{"formula": "amorphous In-Ga-Zn oxide (In:Ga:Zn = 1:3:6)", "case": "Zn atom (bonded to 5 O at 1.97 to 2.14 Å), defect-free, quenched sample 5", "xc": "r2SCAN", "remark": "such values missed their lab check; a learned potential made the glass", "⁶⁷Zn quadrupolar coupling constant C_Q [MHz]": 6.0, "EFG asymmetry parameter η": 0.78}
{"formula": "In-Ga-Zn oxide (amorphous, 1:3:2 metal atomic ratio)", "case": "Zn atom (neighbours O at 1.96, 2.07 and 2.23 Å; H at 1.56 Å; nearest metal Zn at 2.79 Å; 1.56 Å from the defect) at interstitial H (charge -1; as H on metal; nearest metals Zn at 1.6 Å, Ga at 1.9 Å, Ga at 2.7 Å, Zn at 2.7 Å and Zn at 3.6 Å)", "xc": "r2SCAN", "remark": "such values missed their lab check; a learned potential made the glass; usually not the lowest form at this charge", "⁶⁷Zn quadrupolar coupling constant C_Q [MHz]": -36.1, "EFG asymmetry parameter η": 0.72}
{"formula": "CH3/CoAl(110) adsorption system (Al/Co-terminated, 3.3 PF3/nm² preadsorbed)", "case": "supercell area of 0.91 nm²", "xc": "rev-vdW-DF2", "sum of net atomic Bader charges over the adsorbate [e]": -0.54, "adsorption-induced work function shift Δφ [eV]": -0.23, "highest unscaled harmonic adsorbate frequency ω_max [1/cm]": 2912}
{"formula": "cubic yttrium oxide", "case": "Sn(Y), yttrium site having 6 oxygen neighbours, mean distance 2.28 Å, excess of spin-up over spin-down worth 0 μB at charge +1 and 1 μB at charge 0", "xc": "HISS + one-dimensional multiphonon theory with HSE06 coupling", "remark": "one charge is never the lowest (negative U); from an extrapolated curve; near or past the s-wave limit, so it only shows fast capture; such values missed their lab check badly, and real capture can be far faster", "σn (direct multiphonon, 300 K, q = +1) [cm²]": 4.2e-12}
{"formula": "hydroxylated m-ZrO2 (001) surface, bridging OH density 7.5 nm⁻², following replacement of 0.9 OH nm⁻² by Br", "case": "reaction OH(surface) + HBr(g) → Br(surface) + H2O(g), 1.07 nm² supercell", "xc": "r²SCAN+rVV10", "remark": "not checked against measurements", "avg. reaction energy, zero to current coverage [eV]": 0.02}
{"formula": "β-Ga2O3 (C2/m) with P on 1.67% of the Ga sites (6.3×10²⁰ cm⁻³)", "case": "periodic array of neutral dopants, site beside 4 O, at the undoped r2SCAN lattice, site symmetry m, no spin-orbit coupling", "xc": "r2SCAN", "remark": "not checked against measurements", "height of the Fermi level above the conduction band bottom [eV]": 1.204}
{"formula": "In-Ga-Zn oxide (amorphous, 3:1:2 metal atomic ratio)", "case": "In atom (with a share of the trapped electrons; neighbours O at 2.03, 2.13, 2.13, 2.30 and 2.40 Å; nearest metal In at 2.90 Å; 2.17 Å from the defect) at an O vacancy (charge 0; the missing O was bonded to 4 In; nearest metals In at 2.0 Å, In at 2.1 Å, In at 2.2 Å, In at 2.6 Å and Ga at 3.5 Å)", "xc": "HSE06 ΔSCF on r²SCAN geometries", "remark": "not checked against measurements; a learned potential made the glass; includes a lasting rearrangement of the glass", "In 3d BE shift vs. mean In BE of the defect-free film [eV]": -0.49}
{"formula": "Si(100)-p(2×2) (clean, buckled dimers)", "case": "N atom (in C6H18N3Ti; bonded to 2 C and Ti, and to Si of the surface) of the adsorbed product of the step Ti(NMe2)4 → Ti(NMe2)3* + NMe2*, adsorbed at a surface density of 0.85 × 10¹⁴ per cm²", "xc": "PBEsol ΔSCF on r²SCAN+rVV10 geometries", "remark": "its lab check passed, but had no case like this; the product may have lower forms", "N 1s BE (vs. E_vac of the adsorbate-free surface, one-point calibration to experiment) [eV]": 404.64}
{"formula": "a-Ga-Zn-O (cation ratio Ga:Zn = 1:1)", "case": "O atom (bonded to 2 Ga and 2 Zn at 1.88 to 2.12 Å), sample 6, generated by quenching, no defect introduced", "xc": "HSE06 on r²SCAN geometries", "remark": "such values missed their lab check; a learned potential made the glass", "¹⁷O NMR quadrupolar coupling parameter C_Q [MHz]": 3.08}
{"formula": "isolated slab with 6 metal-atom layers built from bulk ferroelectric Pca21 HfO2 in the (100) orientation", "case": "polarization along the c axis, 1×2 cell, bare, 1 Hf replaced by Ce per 51 Å² cell, dopants in the second cation layer", "xc": "r²SCAN+rVV10", "remark": "not checked against measurements", "layer-resolved mean bond-vector change on doping, cation layer 1 from the dopant side [Å]": 0.09, "layer-resolved mean bond-vector change on doping, cation layer 2 from the dopant side [Å]": 0.11, "layer-resolved mean bond-vector change on doping, cation layer 3 from the dopant side [Å]": 0.05, "layer-resolved mean bond-vector change on doping, cation layer 4 from the dopant side [Å]": 0.01, "layer-resolved mean bond-vector change on doping, cation layer 5 from the dopant side [Å]": 0.00, "layer-resolved mean bond-vector change on doping, cation layer 6 from the dopant side [Å]": 0.00}
{"formula": "cleavage of the Si-N bond of Si(NHSiH3)2F-NHSiH3, a cluster model of Si3N4, by ethanoic acid in aqueous solution", "case": "3 extra explicit H2O, [etchant] = 1 M, associative pathway", "xc": "PBE0-D3(BJ)/SMD//B3LYP-D4", "remark": "this method missed its lab check; ωB97M-V's Si-N barriers are far below those from measured etch rates", "effective activation Gibbs energy at 25 °C (maximum rise above the lowest preceding minimum, reactants included) [kJ mol⁻¹]": 54.8, "log10 of the Eyring rate constant per bond (s⁻¹) at 25 °C and 1 M etchant": 3.2}
{"formula": "TiAl", "sg": "P4/mmm", "case": "randomly placed interstitial N atoms, 5.9 per 100 lattice sites, atoms at rest, averaged over directions", "xc": "PBEsol + Kubo-Greenwood", "remark": "not checked against measurements", "ρ0 [μΩ·cm]": 50.6, "specific residual resistivity of the defects ρ0/c [μΩ cm per % of sites]": 8.6}
{"formula": "tetragonal germanium dioxide", "case": "Ga(Ge)–Ga(Ge) complex, charge 0, spin 1, about Cs symmetry, nucleus: O with 1 Ge at 1.93 Å and 2 Ga at 2.04 to 2.06 Å, with the most spin", "xc": "r²SCAN on HSE06 geometries", "nuclear quadrupole coupling constant of ¹⁷O [MHz]": -9.39, "Voronoi spin population of the atom [electrons]": 0.715}
{"formula": "the aqueous cleavage of the Si-N bond of Si(NHSiH3)(NH2)2-NH2 (a cluster model of silicon nitride) by water (helped by NH3)", "case": "3 further explicit waters, etchant at 1 mol/L, associative path", "xc": "LC-ωPBE-D3(BJ)/SMD//B3LYP-D4", "remark": "this method missed its lab check; ωB97M-V's Si-N barriers are far below those from measured etch rates", "effective activation Gibbs energy at 25 °C (maximum rise above the lowest preceding minimum, reactants included) [kJ mol⁻¹]": 65.1, "log10 of the Eyring rate constant per bond (s⁻¹) at 25 °C and 1 M etchant": 1.4}
{"formula": "ordered Hf0.5Zr0.5O2", "sg": "Pc", "case": "N(O)–Y(Zr) complex, polar orthorhombic phase, Hf and Zr in alternate (001) planes, charge +1, spin 1/2, on the O site with 2 Hf and 1 Zr at a mean 2.11 Å, about C1 symmetry, nucleus: N with 1 O at 1.36 Å, 2 Hf at 2.16 to 2.23 Å and 1 Y at 2.62 Å, part of the defect and with the most spin", "xc": "r²SCAN on HSE06 geometries", "e²Qq/h (¹⁴N) [MHz]": -6.87, "Voronoi spin population of the atom [electrons]": 0.658}
{"formula": "hexagonal ruthenium (Ru)", "sg": "P63/mmc", "case": "interstitial O paired with Mg substituting for Ru, 96-site supercell, pair separation 3.11 Å, 2 common host neighbors, O coordinated by 4 Ru", "xc": "r2SCAN", "shortest O-Ru interatomic distance [Å]": 1.88}
{"formula": "low-cristobalite SiO2(101) carrying 4.9 single (Q³) SiOH groups per 100 Å²", "case": "reaction O-Si(SiCl3)Cl2* + OH → O-Si(SiCl3)Cl(OH)* + Cl (ligand's substitution by a radical; following O-H* + Si2Cl6 → O-Si(SiCl3)Cl2* + HCl; the grafted Si is bonded to one O of the surface; SiCl3 = trichlorosilyl), cell area 1.63 nm²", "xc": "rev-vdW-DF2//r²SCAN+rVV10", "remark": "not checked against measurements", "reactant Ead (negative for exothermic adsorption) [eV]": -0.37, "energy of the separated products relative to the separated reactants [eV]": -0.84, "overall reaction energy at the most favourable site found (isolated reactants → isolated products) [eV]": -1.05, "pre-desorption reaction energy E_rxn (vs. separated reactants) [eV]": -1.22, "energy of desorption of the volatile reaction product [eV]": 0.38}
{"formula": "MoBr4* + Si* → MoBr3* + SiBr* on Mo3Si(110) (Si termination, precovered with 17.7 Si per nm²)", "case": "supercell area of 1.35 nm²", "xc": "harmonic transition-state theory on optB88-vdW//rev-vdW-DF2", "remark": "the same calculation in rev-vdW-DF2 missed its lab check on clean surfaces' barriers; the surface itself rearranges; the barrier may be too high, as the path starts above the reactants' lowest state; the search may have missed a lower arrangement of the layer; a lower path, on which other bonds change too, may exist; the barrier may be too low, as DFT didn't follow the whole path; DFT didn't follow the whole path", "log10 of the forward rate constant in s⁻¹ at 200 °C, per site at unit coverages": 1.3, "log10 of the forward rate constant in s⁻¹ at 300 °C, per site at unit coverages": 3.3, "log10 of the forward rate constant in s⁻¹ at 400 °C, per site at unit coverages": 4.8}
{"formula": "biaxially strained (+3.0%) clean Si(001)-(2×1)", "case": "neutral Ge atom on Si's site, 2.51 nm² supercell", "xc": "RPBE//r²SCAN+rVV10", "remark": "r2SCAN+rVV10 missed its lab check", "segregation energy from layer 9 to layer 2, negative if favorable [eV]": 0.00}
{"formula": "cubic carbon (C)", "sg": "Fd-3m", "case": "O replacing C at the 90° Lomer dislocation, Burgers vector 1/2⟨110⟩, line along ⟨110⟩, glide plane (001), core structure: 5/7 ring, one defect per 10.1 Å of line", "xc": "HSE06 on r²SCAN geometries", "remark": "the same calculation in r2SCAN missed its lab check in Si; the crystal between the cell's cores is strongly sheared", "dislocation binding energy for a Fermi level 0.03 eV above the valence band maximum, positive if attractive [eV]": 3.10, "dislocation binding energy for a Fermi level 4.49 eV above the valence band maximum, positive if attractive [eV]": 5.64}
{"formula": "the product complex of the gas-phase protolysis Sc(Me-amd)Cp2 + HI → Sc(Me-amd)CpI + CpH", "case": "singlet; Me-amd: N,N'-dimethylacetamidinate", "xc": "ωB97X-D3(BJ)", "H–C distance (bond formed in the reaction) [Å]": 1.11, "Mayer bond order of the new H–C bond made by the reaction": 0.90}
{"formula": "the reaction Rh(cod)(Cp)* → Rh(cyclo[CH2CH2CHCHCH2CHCHCH])(Cp)* + H* on Rh(211) precovered with 11.2 H per nm²", "case": "1.78 nm² cell, cod: 1,5-cyclooctadiene", "xc": "r²SCAN+rVV10//rev-vdW-DF2", "remark": "the same calculation in rev-vdW-DF2 missed its lab check on clean surfaces' barriers; an adsorbate's ring lies on the surface, and has nearly left its metal; the barrier may be too high, as the path starts above the reactants' lowest state; the slab's lower magnetic state isn't used", "reaction barrier measured from the adsorbed reactant [eV]": 0.52}
{"formula": "single Pb atom on free-standing monolayer 1H-WSe2 with a V_WSe6 vacancy complex (one W and its six Se neighbours missing)", "case": "as-landed position, N_sheet = 74 with PBC", "xc": "HSE06+rVV10 on r²SCAN+rVV10 geometries", "highest occupied molecular orbital (HOMO) energy with respect to the vacuum on the atom's side of the sheet [eV]": -5.54, "E_LUMO − E_vac (atom side) [eV]": -4.88}
{"formula": "amorphous In-Ga-Zn oxide (In:Ga:Zn = 2:1:3)", "case": "Ga atom (bonded to 4 O at 1.83 to 1.87 Å) (the higher in coupling of 2 such), defect-free, quenched sample 4", "xc": "r2SCAN", "remark": "such values missed their lab check; a learned potential made the glass", "quadrupole interaction constant C_Q of the ⁷¹Ga nucleus [MHz]": 14.6, "EFG asymmetry parameter η": 0.33}
{"formula": "hexagonal IrAl3", "sg": "P63/mmc", "case": "suspended 0.92 nm diameter [10-10]-oriented nanowire, 32 atoms per unit cell, composition Al24Ir8, T = 300 K, transport along the wire axis", "xc": "RPBE on rescaled r²SCAN geometries", "remark": "not checked against measurements; partly reconstructed from the ideal cut", "ballistic conductance at E − EF = -0.2 eV [G₀]": 2.02, "ballistic conductance at E − EF = -0.1 eV [G₀]": 2.56, "ballistic conductance at E − EF = +0.1 eV [G₀]": 2.60, "ballistic conductance at E − EF = +0.2 eV [G₀]": 3.81}
{"formula": "otherwise clean GaN(10-10)", "case": "reaction Al(CH3)2* + H* → AlCH3* + CH4(g) (elimination from an adsorbed fragment; the group's CH3 leaves with the other site's H) at two bonded surface atoms (Ga-H and N-Al(CH3)2), 1.32 nm² cell", "xc": "transition-state theory on rev-vdW-DF2//r²SCAN+rVV10", "remark": "not checked against measurements; the surface rearranged as it relaxed", "log k (base 10, s⁻¹) relative to the beginning of the reaction pathway, T = 700 °C": 4.0, "log k (base 10, s⁻¹) relative to the beginning of the reaction pathway, T = 900 °C": 5.7, "log k (base 10, s⁻¹) relative to the beginning of the reaction pathway, T = 1100 °C": 6.9}
{"formula": "rhombohedral LaAlO3", "sg": "R-3c", "case": "Ca on La's site next to F on O's site, in its lowest form at each charge", "xc": "DD-r²SCAN", "remark": "rough, as the host's stress is far from linear; the supercell may bias an open shell's anisotropy; depends on the cell's size; not checked against measurements", "gradient of formation energy against tensile biaxial strain, (001) plane, charge +1, p-type limit (EF at VBM) [meV/%]": 170, "strain derivative of the defect formation energy for uniaxial stress along [100] (tensile strain positive), charge state +1, EF at the VBM, minimum over defect orientations [meV/%]": 2, "maximum strain derivative of the defect formation energy over orientations, uniaxial tension along [100], charge state +1, Fermi level at the VBM [meV/%]": 89}
{"formula": "cubic ordered In0.25Al0.75P", "sg": "P-43m", "case": "Rh(Al), ordered alloy, under the most favorable growth conditions for the defect, Δμ_Rh = -1.3 eV and Δμ_Al = -1.03 eV relative to the elemental phases", "xc": "r²SCAN with HSE06 band edges", "remark": "not checked against measurements", "E_form at the VBM (q = +2) [eV]": 1.54, "E_form at the VBM (q = +1) [eV]": 1.78, "E_form at the VBM (q = 0) [eV]": 2.60, "E_form at the VBM (q = -1) [eV]": 4.20, "E_form at the VBM (q = -2) [eV]": 6.26, "defect formation energy E^f for a mid-gap Fermi level [eV]": 2.60}
{"formula": "H_i near the Al2O3/4H-SiC(0001) interface", "case": "interface 2, Al2O3 against the C face ((000-1)) of 4H-SiC, 5.1 Å into the 4H-SiC, bonded to 1 C and 1 Si when charged +1, to 3 Si when charged -1", "xc": "TASK", "remark": "one site in one model; shallow levels aren't counted", "stable charge state q at EF = EV (4H-SiC) [e]": 1, "equilibrium defect charge with EF aligned to the bottom of the conduction band of 4H-SiC [e]": -1}
{"formula": "intermediate species in the vapor-phase ligand exchange of InF3 with SnCl4 producing InClF2 and SnCl3F", "case": "spin multiplicity 1, containing both the breaking and the forming bonds", "xc": "PBE0-D3(BJ)//ωB97X-D3(BJ)", "remark": "not checked against measurements", "relative enthalpy ΔH at 298 K (isolated reactants taken as zero) [kJ mol⁻¹]": -86.3}
{"formula": "monoclinic-phase HfO2(-111) without adsorbates", "case": "one impact of a neutral 50 eV Xe atom, normal incidence, impact parameters 0.80 Å to O (1.2 Å deep) and 1.59 Å to Hf (1.2 Å deep), slab at 0 K, depth measured from the topmost host atom, positive inward", "xc": "r²SCAN molecular dynamics", "remark": "one trajectory, not a mean", "projectile depth in the 1.3 fs snapshot [Å]": -3.34, "projectile depth in the 8.9 fs snapshot [Å]": -2.69, "projectile depth in the 16.5 fs snapshot [Å]": -2.04, "projectile depth in the 24.1 fs snapshot [Å]": -1.39, "projectile depth in the 31.8 fs snapshot [Å]": -0.74, "projectile depth in the 40.4 fs snapshot [Å]": -0.10}
{"formula": "gaseous C7F8", "case": "name: octafluorotoluene", "xc": "G0W0@ωB97X-D3(BJ)//ωB97X-D3(BJ)", "remark": "not checked against measurements", "ionisation energy of occupied level 14, counted from the highest, degenerate levels grouped [eV]": 20.4, "ionisation energy of occupied level 15, counted from the highest, degenerate levels grouped [eV]": 20.7, "ionisation energy of occupied level 16, counted from the highest, degenerate levels grouped [eV]": 20.8, "ionisation energy of occupied level 17, counted from the highest, degenerate levels grouped [eV]": 22.5, "ionisation energy of occupied level 18, counted from the highest, degenerate levels grouped [eV]": 22.6, "ionisation energy of occupied level 19, counted from the highest, degenerate levels grouped [eV]": 24.0}